Crystal & Symmetry & System & Method & Specific surface energy [J/m^2] \\
\hline
Ga4ScTi & I-4m2 & (118) surface & r2SCAN meta-GGA & 1.18 \\